HoOBr in P4/nmm / r2SCAN+rVV10 (remark: 4f levels left out) / theoretical electronic band gap 4.85 eV
InPdCoSc in P4/nmm, (001) surface / r2SCAN+rVV10 / specific surface energy 1.83 J/m²
MgB₁₂H₉ in C2/m / DFT (r2SCAN) / ρ 1.34 g/cm³ / decomposition energy (negative if stable) -13 meV atom⁻¹ / energy of cohesion 4.68 eV per atom
MoFeBiSbO₇ in Cc / r2SCAN+rVV10 / maximum on-site magnetic moment 3.80 μB / saturation magnetisation μ_0M_s 0.00 T / lowest energy among non-FM spin configurations, referenced to FM -53 meV per magnetic atom